{"compound": "otherwise H-covered Si(001)-2×1 with unrebonded SB steps", "system": "reaction SiH4(g) → SiH3* + H* (dissociative adsorption) at two neighbouring atoms of a step's edge (bare Si and bare Si), 4.73 nm² cell", "method": "r2SCAN+rVV10", "length of the new Si-Si bond in the product [Å]": 2.35, "length of the new H-Si bond in the product [Å]": 1.50}
{"compound": "underdense amorphous InGaZnO4 of density 5.24 g/cm³", "system": "O atom (bonded to 2 In and 2 Zn at 1.97 to 2.23 Å), melt-quench model no. 4, without defects", "method": "HSE06 on r2SCAN geometries", "remark": "such values missed their lab check; a learned potential made the glass", "quadrupole coupling C_Q of ¹⁷O [MHz]": -2.06}